ScZr2N3 [Pnnm] by r2SCAN => bulk modulus 245 GPa